DFT results

amorphous 4:1:1 indium-gallium-zinc oxide, Zn atom (neighbours O at 2.03, 2.06, 2.11 and 2.12 Å; H at 1.77 Å; nearest metal In at 2.99 Å; 1.77 Å from the defect) at interstitial H (charge -1; as H on metal; nearest metals Zn at 1.8 Å, In at 1.8 Å, In at 2.8 Å, Ga at 2.9 Å and In at 3.0 Å) | LAK ΔSCF on r2SCAN geometries (remark: not checked against measurements; a learned potential made the glass; usually not the lowest form at this charge; without the cell's charged background, about 0.2 eV higher per unit of positive charge) | Zn 2p binding energy relative to the average for zinc in the defect-free film: -0.10 eV
amorphous In-Ga-Zn oxide (In:Ga:Zn = 1:3:2), Zn atom (neighbours O at 1.94, 1.98 and 2.11 Å; H at 1.63 Å; nearest metal Ga at 3.00 Å; 1.63 Å from the defect) at an O vacancy holding one H (charge -1; as H on metal; the missing O was bonded to 1 In, 1 Ga and 2 Zn; nearest metals Ga at 1.5 Å, Zn at 1.9 Å, Zn at 2.6 Å, In at 2.7 Å and Ga at 3.6 Å) | r2SCAN ΔSCF (remark: not checked against measurements; a learned potential made the glass; it may ionize in a larger cell; metals trap two of the electrons, and in HSE06 such forms are almost never as stable as charge +1; without the cell's charged background, about 0.2 eV higher per unit of positive charge) | Zn 2p binding energy relative to the average for zinc in the defect-free film: 0.09 eV
amorphous 2:1:1 indium-gallium-zinc oxide, Zn atom (neighbours O at 1.90, 1.91, 2.05 and 2.31 Å; nearest metal Ga at 3.21 Å; 3.06 Å from the defect) at an O vacancy (charge +2; the missing O was bonded to 3 In and 1 Zn; nearest metals In at 2.1 Å, In at 2.4 Å, Zn at 2.5 Å, In at 2.8 Å and Zn at 3.1 Å) | HSE06 ΔSCF on r2SCAN geometries (remark: not checked against measurements; a learned potential made the glass; includes a lasting rearrangement of the glass; without the cell's charged background, about 0.2 eV higher per unit of positive charge) | Zn 2p binding energy relative to the average for zinc in the defect-free film: 0.13 eV
wurtzite ZnO in P63mc, N on O's site next to a vacancy of O, charge -1, atom: Zn with 1 N at 1.91 Å and 2 O at 2.02 Å, 1.8 Å from the defect | r2SCAN ΔSCF (remark: such values missed their lab check, which had only other elements) | Zn 2p core-level binding energy shift from the defect-free crystal: -0.49 eV | initial-state Zn 2p binding-energy shift with respect to the pristine crystal: 0.30 eV | ΔE<sub>B</sub>(Zn 2p) due to final-state effects (vs. the pristine host): -0.79 eV
GaInO<sub>4</sub>Zn in P2/m, no. 10, Zn vacancy next to an O vacancy, Ga and Zn ordered in rows, charge 0, on the O site with 2 Ga at 1.88 to 2.15 Å and 2 Zn at 1.97 Å, atom: Zn with 4 O at 1.92 to 2.13 Å, 2.2 Å from the defect | PBEsol ΔSCF on r2SCAN geometries (remark: such values missed their lab check, which had only other elements) | Zn 2p core-level binding energy shift from the defect-free crystal: 0.85 eV
amorphous indium zinc oxide with an atomic In:Zn ratio of 1:1, Zn atom (neighbours O at 2.01, 2.01, 2.03 and 2.05 Å; H at 1.78 Å; nearest metal Zn at 2.72 Å; 1.78 Å from the defect) at interstitial H (charge -1; as H on metal; nearest metals Zn at 1.8 Å, In at 1.9 Å, Zn at 2.0 Å, Zn at 3.0 Å and In at 3.1 Å) | LAK ΔSCF on r2SCAN geometries (remark: not checked against measurements; a learned potential made the glass; it may ionize in a larger cell; usually not the lowest form at this charge; without the cell's charged background, about 0.2 eV higher per unit of positive charge) | Zn 2p binding energy relative to the average for zinc in the defect-free film: -0.49 eV
amorphous In-Ga-Zn oxide (In:Ga:Zn = 3:1:2), Zn atom (neighbours O at 1.85, 1.87 and 1.99 Å; nearest metal Zn at 3.10 Å; 1.89 Å from the defect) at an O vacancy (charge +2; the missing O was bonded to 3 In and 1 Zn; nearest metals Zn at 1.9 Å, In at 2.3 Å, In at 2.4 Å, In at 2.6 Å and In at 3.4 Å) | LAK ΔSCF on r2SCAN geometries (remark: not checked against measurements; a learned potential made the glass; includes a lasting rearrangement of the glass; without the cell's charged background, about 0.2 eV higher per unit of positive charge) | Zn 2p binding energy relative to the average for zinc in the defect-free film: 0.70 eV
amorphous In-Ga-Zn oxide (In:Ga:Zn = 1:1:4), Zn atom (with a share of the trapped electrons; neighbours O at 1.98, 2.01 and 2.09 Å; nearest metal Zn at 2.57 Å; 4.43 Å from the defect) at interstitial H (charge -1; as a hydroxyl; nearest metals Zn at 2.5 Å, Zn at 2.5 Å, Zn at 2.5 Å, Zn at 2.6 Å and Zn at 3.1 Å) | LAK ΔSCF on r2SCAN geometries (remark: not checked against measurements; a learned potential made the glass; metals trap two of the electrons, and in HSE06 such forms are almost never as stable as charge +1; without the cell's charged background, about 0.2 eV higher per unit of positive charge) | Zn 2p binding energy relative to the average for zinc in the defect-free film: 0.03 eV
amorphous 1:1:2 indium-gallium-zinc oxide, Zn atom (neighbours O at 1.95, 1.97, 1.98 and 2.00 Å; nearest metal Zn at 2.64 Å), pristine, quenched model 6 | LAK ΔSCF on r2SCAN geometries (remark: not checked against measurements; a learned potential made the glass) | Zn 2p binding energy relative to the average for zinc in the defect-free film: -0.29 eV
amorphous In-Ga-Zn oxide (In:Ga:Zn = 4:2:3), metal atom (of those within 4 Å) whose 1s level changes most at an O vacancy (charge +2) | HSE06 ΔSCF on r2SCAN geometries (remark: not checked against measurements; a learned potential made the glass; without the cell's charged background, about 0.2 eV higher per unit of positive charge; some sites aren't minima in HSE06; some sites include a lasting rearrangement of the glass) | mean shift in Zn 2p core-electron binding energy (ΔCEBE) across 11 sites where the atom is zinc, measured from that element's average in the defect-free film: 0.50 eV | minimum Zn 2p core-level binding-energy shift over 11 Zn sites (relative to the Zn mean in the defect-free film): -0.24 eV | Zn 2p core-level binding energy shift relative to the Zn average in the defect-free film (maximum over 11 sites where the atom is Zn): 1.15 eV | mean Zn 2p core-level binding-energy shift over the 3 sites bonded to 3 O (relative to the Zn mean in the defect-free film): 0.64 eV | mean Zn 2p core-level binding-energy shift over the 8 sites bonded to 4 O (relative to the Zn mean in the defect-free film): 0.45 eV
amorphous indium zinc oxide with an atomic In:Zn ratio of 1:5, Zn atom (with a share of the trapped electrons; neighbours O at 2.01, 2.05 and 2.21 Å; nearest metal Zn at 2.68 Å; 2.54 Å from the defect) at interstitial H (charge -1; as a hydroxyl; nearest metals In at 2.3 Å, Zn at 2.4 Å, Zn at 2.5 Å, Zn at 2.5 Å and Zn at 2.6 Å) | HSE06 ΔSCF on r2SCAN geometries (remark: not checked against measurements; a learned potential made the glass; metals trap two of the electrons, and in HSE06 such forms are almost never as stable as charge +1; without the cell's charged background, about 0.2 eV higher per unit of positive charge) | Zn 2p binding energy relative to the average for zinc in the defect-free film: 0.50 eV
amorphous In-Ga-Zn oxide (In:Ga:Zn = 1:3:6), Zn atom (neighbours O at 2.01, 2.08 and 2.11 Å; H at 1.70 Å; nearest metal Ga at 2.97 Å; 1.7 Å from the defect) at interstitial H (charge -1; as H on metal; nearest metals Zn at 1.7 Å, Zn at 1.7 Å, Zn at 2.9 Å, Ga at 3.0 Å and Zn at 3.3 Å) | LAK ΔSCF on r2SCAN geometries (remark: not checked against measurements; a learned potential made the glass; usually not the lowest form at this charge; includes a lasting rearrangement of the glass; without the cell's charged background, about 0.2 eV higher per unit of positive charge) | Zn 2p binding energy relative to the average for zinc in the defect-free film: 0.68 eV
amorphous 5:1:6 indium-gallium-zinc oxide, Zn atom (neighbours O at 1.87, 1.97 and 2.03 Å; H at 1.63 Å; nearest metal Zn at 2.60 Å; 1.63 Å from the defect) at an O vacancy holding one H (charge -1; as H on metal; the missing O was bonded to 2 In and 2 Zn; nearest metals Zn at 2.0 Å, Zn at 2.1 Å, In at 2.1 Å, In at 2.3 Å and In at 3.7 Å) | HSE06 ΔSCF on r2SCAN geometries (remark: not checked against measurements; a learned potential made the glass; metals trap two of the electrons, and in HSE06 such forms are almost never as stable as charge +1; includes a lasting rearrangement of the glass; without the cell's charged background, about 0.2 eV higher per unit of positive charge) | Zn 2p binding energy relative to the average for zinc in the defect-free film: 0.16 eV
amorphous indium zinc oxide with an atomic In:Zn ratio of 1:3, Zn atom (neighbours O at 1.89, 1.99 and 2.00 Å; H at 1.71 Å; nearest metal Zn at 2.72 Å; 1.71 Å from the defect) at an O vacancy holding one H (charge -1; as H on metal; the missing O was bonded to 1 In and 3 Zn; nearest metals Zn at 2.0 Å, Zn at 2.1 Å, Zn at 2.4 Å, In at 2.5 Å and Zn at 3.1 Å) | HSE06 ΔSCF on r2SCAN geometries (remark: not checked against measurements; a learned potential made the glass; it may ionize in a larger cell; metals trap two of the electrons, and in HSE06 such forms are almost never as stable as charge +1; includes a lasting rearrangement of the glass; without the cell's charged background, about 0.2 eV higher per unit of positive charge) | Zn 2p binding energy relative to the average for zinc in the defect-free film: 0.07 eV
amorphous Ga-Zn oxide (Ga:Zn = 1:2), Zn atom (neighbours O at 1.85, 1.94 and 2.09 Å; H at 1.83 Å; nearest metal Zn at 2.69 Å; 1.83 Å from the defect) at an O vacancy holding two H (charge +2; as one H on metal and a hydroxyl; the missing O was bonded to 1 Ga and 3 Zn; nearest metals Ga at 1.9 Å, Zn at 1.9 Å, Zn at 2.1 Å, Zn at 2.8 Å and Zn at 3.3 Å) | LAK ΔSCF on r2SCAN geometries (remark: not checked against measurements; a learned potential made the glass; without the cell's charged background, about 0.2 eV higher per unit of positive charge) | Zn 2p binding energy relative to the average for zinc in the defect-free film: 0.51 eV
diamond cubic Si in Fd-3m, Zn on Si's site next to interstitial H, charge -1, atom: Zn with 1 H at 1.72 Å and 3 Si at 2.31 to 2.34 Å, part of the defect | HSE06 ΔSCF on r2SCAN geometries (remark: such values missed their lab check, which had only other elements; one k-point can split like atoms by about 0.3 eV) | Zn 2p core-level shift with respect to Zn_Si in the -2 charge state: 0.79 eV